Computed values

crystal  space group  method  result
orthorhombic CoSbSe  Pmn2$_1$  r²SCAN  reflectance at 450 nm 49 %; reflectance at 550 nm 49 %; reflectance at 633 nm 51 %; reflectance at 650 nm 52 %
orthorhombic Ti$_4$RhN$_2$  Cmcm  r²SCAN  real dielectric function ε$_1$(633 nm) -3.5; imaginary part of the dielectric function at 633 nm 20
monoclinic SrNiF$_5$  C2/c  r²SCAN+U  3d orbital population per Ni atom (occupied states) 7.8; Ni 3d-band center vs. VBM (occupied states) -2.80 eV; 2p orbital population per F atom (occupied states) 5.7; F 2p-band center vs. VBM (occupied states) -2.16 eV
orthorhombic Y$_4$GaCBi  Cmcm  r²SCAN  solar energy absorption of an opaque layer 54 %; fraction of daylight transmitted by a 10-nm-thick film 36 %; hyperbolic spectral bandwidth Δ(ħω) 0.00 eV; ⟨ε$_2$^inter⟩ (800–2500 nm) 23
C12H6O4S4  P21/c  r²SCAN+rVV10  average Bader charge of C -0.12 e; average Bader charge of H 0.13 e; average Bader charge of O -1.36 e; average Bader charge of S 1.53 e
monoclinic CsSnBrF$_2$  Cm  r²SCAN+rVV10  principal component of the electric field gradient at the cesium site -5.92 ×10²¹ V/m²; Cs-site field-gradient asymmetry parameter 0.18; unsigned quadrupole coupling constant (QCC) of Cs 0.491 MHz; position of the highest-frequency peak in the cesium NQR spectrum 0.105 MHz; principal component of the electric field gradient at the tin site -23.4 ×10²¹ V/m²; Sn-site field-gradient asymmetry parameter 0.36
Heusler Co$_2$FeGe  -  r²SCAN  volume-normalised absorption cross-section of a small spherical particle in water over 400–700 nm 13 μm²/μm³; volume-normalised absorption cross-section of a small spherical particle in water over 700–1350 nm 7.2 μm²/μm³
tetragonal Y$_2$MnNi$_3$Ga$_4$  P$\bar{4}$m2  r²SCAN  plasma frequency 3.06 eV; rms Fermi velocity ⟨v_F²⟩^(1/2) 3.16 ×10⁵ m/s; product of resistivity and mean free path 17.6 ×10⁻¹⁶ Ω m²; ħω_p,min 1.69 eV; ω$_p$,max 3.56 eV; ρ$_{0λ}$ along the best axis 13.1 ×10⁻¹⁶ Ω m²
monoclinic Hg$_2$OI  C2/c  r²SCAN+rVV10  5d orbital population per Hg atom (occupied states) 9.9; Hg 5d-band center vs. VBM (occupied states) -5.95 eV; 2p orbital population per O atom (occupied states) 5.1; O 2p-band center vs. VBM (occupied states) -3.41 eV; 5p orbital population per I atom (occupied states) 5.6; I 5p-band center vs. VBM (occupied states) -1.50 eV
tetragonal LaCoSi  P4/nmm  r²SCAN+rVV10  average Bader charge of La 1.19 e; average Bader charge of Co -0.56 e; average Bader charge of Si -0.63 e
orthorhombic Li$_5$SbSe$_4$  Immm  r²SCAN shifted to the HSE06 gap  long-wavelength refractive index 2.74; electronic contribution to the dielectric constant 7.50; optical constant n at 589 nm 3.14; optical birefringence (λ → ∞) 0.128; optical birefringence at 589 nm 0.228; direct-transition absorption onset at α = 1 × 10⁴ cm⁻¹ 1.90 eV
tetragonal CaCu$_2$F$_8$  I422  r²SCAN  modulus of rigidity 7.0 GPa; Young modulus 19.8 GPa; ν 0.42; density ρ 3.66 g/cm³; hydrostatic bulk modulus 38.4 GPa; universal anisotropy index A^U 13
CoNi2Rh  Pmm2  r²SCAN  calculated VBM–CBM gap 0.00 eV
Nb2FeRuSb2  Pm  r²SCAN  average Bader charge of Nb 1.17 e; average Bader charge of Fe -0.67 e; average Bader charge of Ru -1.11 e; average Bader charge of Sb -0.28 e
triclinic C$_{16}$H$_{10}$CuF$_6$N$_2$O$_2$  P$\bar{1}$  r²SCAN+rVV10  energy above the ground-state hull 305 meV per atom; energy of cohesion 5.10 eV per atom; density ρ 1.99 g/cm³
monoclinic Nd$_2$Ni$_5$B$_4$  C2/m  r²SCAN  average Bader charge of Nd 1.56 e; average Bader charge of Ni -0.23 e; average Bader charge of B -0.50 e